DFT results

Task: estimate the rev-vdW-DF2 result for *Al(CH3)Br2 → *AlBr2 + *CH3 on the Al-terminated (110) facet of Al3Ti (remark: this method puts whole depositions too far uphill).
Answer: reaction energy (each species adsorbed separately) 0.31 eV

Task: estimate the optB88-vdW//rev-vdW-DF2 result for the surface step CH3NCH2* + O* → CH3NCH* + OH* on the (321) face of molybdenum (remark: not checked against measurements).
Answer: reaction energy (each species adsorbed separately) 0.32 eV

Task: estimate the optB88-vdW//rev-vdW-DF2 result for the OH(a) → H(a) + O(a) dissociation step on the Ru(0001) facet (remark: not checked against measurements).
Answer: reaction energy (each species adsorbed separately) -0.70 eV

Task: estimate the r2SCAN+rVV10//rev-vdW-DF2 result for *CHCC → *CH + *C2 on the Si-terminated (10-12) facet of NbSi2 (remark: not checked against measurements; the surface itself rearranges).
Answer: reaction energy (each species adsorbed separately) 0.39 eV

Q: What does rev-vdW-DF2//r2SCAN+rVV10 give for the reaction MoOF4 → MoOF3* + F* at a full inhibitor layer of acetic acid (bound by AcOH → C2H3O2* + ½ H2; 7.4 per nm²) on bare W(110) surface (1.48 nm² cell) (remark: not checked against measurements; the inhibitors move aside, over an unknown barrier)?
A: The reaction energy (from the separated reactants to the adsorbed products) is -0.40 eV.

Task: estimate the r2SCAN+rVV10//rev-vdW-DF2 result for the surface reaction MoBr4* + SiH3* ⟶ MoBr3* + SiH3Br* on the Si-terminated tetragonal MoSi2(112) slab (remark: this method puts whole depositions too far uphill).
Answer: reaction energy (each species adsorbed separately) -0.73 eV

Task: estimate the RPBE//rev-vdW-DF2 result for Cl loss from cyclo[C(CH2CH3)(SiCl2)CHCHCHCH]* to the surface, giving cyclo[C(CH2CH3)(SiCl)CHCHCHCH]* + Cl*, on Ni/Si-terminated NiSi(111) (remark: not checked against measurements; the surface itself rearranges).
Answer: reaction energy (each species adsorbed separately) -0.59 eV

Task: estimate the rev-vdW-DF2 result for the reaction CH2CHCHCHCHCHCC* + O* → CHCHCHCHCHCHCC* + OH* on Cu(111) (remark: not checked against measurements).
Answer: reaction energy (each species adsorbed separately) 0.05 eV

Q: What does PBE0-D3(BJ) on r2SCAN+rVV10 geometries give for the reaction Si-OH + HCl → Si-Cl + H2O of one molecule with one Si-OH bond in amorphous SiO2 with one OH group to six Si (modelled as Si36O75H6) (mean over 3 typical bonds) (remark: the same calculation in r2SCAN+rVV10 missed its lab check on reaction energies; the glass is a bond-switching model)?
A: The reaction energy (from the free gas and the empty glass, with the by-product removed to the gas, negative if favourable) is 0.25 eV.

Task: estimate the rev-vdW-DF2//r2SCAN+rVV10 result for the etch step F2(g) → 2 F (each on 1 Si) (F2 breaking its F-F bond) on bare Si(100), with buckled dimers (p(2×2)) (1.18 nm² cell) (remark: not checked against measurements).
Answer: reaction energy (from the separated reactants to the product) -8.90 eV

Task: estimate the RPBE//rev-vdW-DF2 result for the reaction cyclo[CH(SiI2)CHCHCHCH]* → (Cp)* + SiI2* on Si-terminated C54-TiSi2(111) (remark: not checked against measurements; the surface itself rearranges).
Answer: reaction energy (each species adsorbed separately) -0.29 eV

Task: estimate the optB88-vdW//rev-vdW-DF2 result for CH2CHCHCH2O* → CH2CHCHCH2* + O* on Ir(211) (remark: not checked against measurements).
Answer: reaction energy (each species adsorbed separately) -0.79 eV